Within r²SCAN, NaZn7Ge8As15Se (P1) is found to have an incompressibility of 64 GPa.
Cu3Si4O10(OH)2 (P-1) was studied in r2SCAN+U+rVV10, where its sliding energy barrier equals 4.97 meV/Å² and its interlayer sliding barrier (at the harder gap if there are two) equals 4.97 meV/Å².
Within r²SCAN, Ti6PdGe (#200) is found to have an incompressibility of 137 GPa.
NaBeSi3P5 (#15) was studied in r2SCAN+rVV10, where its density equals 2.36 g/cm³, its decomposition energy ΔE_d (compound minus competing phases) equals 5 meV/atom and its cohesive energy per atom equals 4.11 eV per atom.
Within r²SCAN, Zr12Sn2TcSiO32 (#5) is found to have a density of 6.11 g/cm³, a decomposition energy ΔE_d (compound minus competing phases) of 70 meV/atom and a cohesive energy per atom of 6.95 eV per atom.
Within r²SCAN, KB4CN3 (#63) is found to have a heat of formation of -1.01 eV per atom.
Within r²SCAN, LaRuRhH2 (#15) is found to have a heat of formation of -0.37 eV per atom.
Within r2SCAN+rVV10, a NaF2(101) slab (#58) is found to have a semilocal IP of 8.55 eV and an electron affinity (semilocal DFT) of 6.18 eV.
CaPbAlTaO6 (#146) was studied in r²SCAN, where its heat of formation equals -2.87 eV per atom.
Within r²SCAN, ZrPt5Al (#12) is found to have a computed bandgap energy of 0.00 eV.
Within r2SCAN+D4, BiCdO2Cl (P21/m) is found to have a heat of formation of -1.43 eV per atom.
FeNi3 (#139) (element: Fe) was studied in r2SCAN, calibrated, where its ⁵⁷Fe Mössbauer isomer shift δ equals -0.03 mm/s.
A He interstitial in KU2S2F4 (#139) was studied in r²SCAN, where its binding energy E_b of one inserted He atom equals -0.32 eV, its ΔV on adding one He atom equals 4.6 Å³ and its change in total magnetization of the cell upon insertion of one He atom equals -30.12 μ_B.
a Ti2TaN3(20-21) slab (#194) was studied in r²SCAN, where its specific surface energy equals 2.27 J/m^2.
The (311) surface of Ru2ZnSn (Fm-3m) was studied in r2SCAN+rVV10, where its specific surface energy equals 2.05 J/m^2.
ZnAlSbTe (#17) was studied in r²SCAN, where its net spin moment equals 0.00 Bohr magnetons per atom.
Within r²SCAN, a CsPt2Ge2(001) slab (#74) is found to have a specific surface energy of 0.34 J/m^2.
KZr2N3 (P-3m1) was studied in r²SCAN, where its mean atomic volume equals 14.2 Å³ per atom.
CaCo2Si2 (#139) was studied in r²SCAN, where its weighted surface energy of the Wulff shape equals 1.71 J/m^2, its proportion of the equilibrium particle surface occupied by the dominant facet type equals 42 %, its flatness of the equilibrium crystal shape equals 1.41, its Wulff shape elongation equals 1, its Wadell sphericity of the Wulff polyhedron equals 0.93 and its E_form (5 nm NP) equals -0.344 eV per atom.
Within r²SCAN, Ni3PtN (#221) is found to have a density of 11.92 g/cm³, a decomposition energy ΔE_d (compound minus competing phases) of 42 meV/atom, a cohesive energy per atom of 4.92 eV per atom and a DOS(E_F) of 1.09 per eV per atom.
CsRb3MgBr6 (#167) was studied in r2SCAN+rVV10, where its net spin moment equals 0.00 Bohr magnetons per atom.
YZrCu2As3 (R3m) was studied in r²SCAN, where its net spin moment equals 0.00 Bohr magnetons per atom.
Ti5Au4C4 (#166) was studied in r²SCAN, where its elastic shear modulus equals 89 GPa and its Young's modulus (Y) equals 231 GPa.
a Cu2BeSiTe4(100) slab (#82) was studied in r²SCAN, where its specific surface energy equals 0.64 J/m^2.
Within r²SCAN, Ga2GeS (#115) is found to have a net spin moment of 0.00 Bohr magnetons per atom.
BaMg2Si2O7 (C2/c) was studied in r²SCAN, where its computed bandgap energy equals 5.45 eV.
Mn11Fe2Co25 (P-1) was studied in r²SCAN, where its mean atomic volume equals 11.7 Å³ per atom.
Within r2SCAN+rVV10, KBa4GaAs2Te3 (#14) is found to have a net spin moment of 0.00 Bohr magnetons per atom.
Within r2SCAN+rVV10, a neutral W vacancy in WF6 (Pnma) (W-rich) is found to have a formation energy E_f of 20.35 eV.
RbAlTi2N4 (#166) was studied in r2SCAN+rVV10, where its density equals 4.91 g/cm³ and its cohesive energy per atom equals 5.59 eV per atom.
Within HSE, ErCuO2 (#194) (remark: 4f levels left out) is found to have a computed bandgap energy of 3.98 eV.
Ta4NbRe5 (Pm) was studied in r²SCAN, where its elastic shear modulus equals 113 GPa and its Young's modulus (Y) equals 300 GPa.